Calculations on a (110)-oriented surface of B2 ScZn (film thickness 11.7 Å) with OFR2 yield an average DOS within approximately ±0.2 eV of the Fermi level of 0.971 states/eV per atom.
With SCAN+rVV10, we obtain for the (100) surface of YRh2B2C [I4/mmm] (7.5 Å film) a workfunction of 4.42 eV.
Calculations on a (100)-oriented surface of ScGa [Cmcm, No. 63] (film thickness 15.8 Å) with r2SCAN+SOC yield an average DOS within approximately ±0.2 eV of the Fermi level of 0.847 states/eV per atom.
Calculations on a (100) thin film of TaVMo (thickness t ≈ 8 Å (ordered-cell indices), Cr substitution at the outermost V sites) with DFT-PBEsol yield a net magnetization of 0.32 μB/atom.
With DFT-HSE06, we obtain for the (001) surface of VSnS4 [P21/c] (12.4 Å film) an average DOS within approximately ±0.2 eV of the Fermi level of 0.145 states/eV per atom, a spin polarization around the Fermi energy of 20.85 % and a largest on-site spin moment of 1.765 μ_B.
Calculations on MgZn4SeTe4 [Cm, No. 8] with DFT-r2SCAN yield a volume per atom of 28.3 Å3/atom.
Calculations on ZrRuFeSn [F-43m] with MACE-MPA-0 (machine-learned potential) yield a volume per atom of 16.2 Å3/atom.
Calculations on neutral Li at an interstitial site (Li_i) in MgHgZn4S6 [P3m1, No. 156] (vs. pure elements, 36 atoms/cell) with DFT-HSE06 (remark: doubtful: it includes the strain energy of another functional's geometry) yield a ΔE_f of 0.64 eV.
Calculations on MgRh4Zn2Ge [P4/mmm, No. 123] with PET-OMat-S (machine-learned potential) yield a volume per atom of 14.1 Å3/atom.
Calculations on a neutral Al vacancy (V_Al) (site 3 of 3) in La2CoAl8 [P4/mmm, No. 123] (33-atom simulation cell) with DFT-r2SCAN yield an avg. 1NN radial relaxation around the defect (+ outward, − inward) of -0.309 Å and a maximum host-atom displacement of 1.238 Å.
With HSEsol, we obtain for a neutral Cd vacancy (V_Cd) (site 4 of 6) in Cd6S4SeTe [P3m1, No. 156] (36-atom simulation cell) (remark: doubtful: a missing or small moment may come from starting with too little spin, or none) a net spin magnetisation per cell of 0.000 μ_B and a largest on-site spin moment of 0.000 μ_B.
Calculations on Co substituting for Ti in beta-Ti3Au [Pm-3n] (1 in 24) with r2SCAN+rVV10 yield a substitution energy E_sub of 0.57 eV.
With vdW-DF2, we obtain for a (10-10) thin film of Ta2Fe3Co (thickness t ≈ 12 Å (ordered-cell indices), Mo substitution at the outermost Fe sites) a workfunction of 4.52 eV.
With DFT-r2SCAN, we obtain for BaIrRhP2 [I-4m2] a calculated bandgap energy of 0.00 eV.
With SG4, we obtain for a (100)-oriented surface of W3CrB4 [Imm2, No. 44] (film thickness 7.7 Å) a workfunction of 4.58 eV.
With DFT-PBEsol, we obtain for CdB2GeO6 [R-3] a calculated largest spacing between adjacent energy levels near the Fermi level of 3.473 eV and a calculated HOMO-LUMO gap of 3.473 eV.
With HSEsol, we obtain for a neutral Sn vacancy (V_Sn) in MnSnSe4 [C2/m, No. 12] (36-atom simulation cell) a net spin magnetisation per cell of 14.01 μ_B and a largest on-site spin moment of 3.798 μ_B.
Calculations on MgGe2O3 [C2/m, No. 12] with DFT-r2SCAN yield a volume per atom of 14.3 Å3/atom.
Calculations on SnGe2SiSe7S [P1, No. 1] with revPBE0 yield a calculated bandgap energy of 3.56 eV.
Calculations on a neutral Sc vacancy (V_Sc) in ScHfZr2 [P4/mmm, No. 123] (32-atom simulation cell) with DFT-PBEsol yield an average DOS within approximately ±0.4 eV of the Fermi level of 1.392 states/eV per atom.
Calculations on a (010)-oriented surface of CdZn4Se3Te2 [Imm2, No. 44] (film thickness 8.4 Å) with mBEEF (remark: doubtful: it includes the strain energy of another functional's geometry) yield a surface energy of 0.28 J m-2.
Calculations on cadmium germanium arsenide [P-4m2, No. 115] with WC yield an average DOS within approximately ±0.4 eV of the Fermi level of 0.229 states/eV per atom.
With DFT-r2SCAN, we obtain for La6Ru2Zn [C2/m, No. 12] an average DOS within approximately ±0.4 eV of the Fermi level of 0.953 states/eV per atom.
Calculations on Sr replacing Ba (Sr_Ba) in BaNb4O6 [P4/mmm, No. 123] (substitution level 1/4) with PBEsol+DMFT yield a highest long-lived on-site d-electron moment in the paramagnetic (PM) phase of 0.134 μ_B and a maximum equal-time d-shell moment of 1.544 μ_B.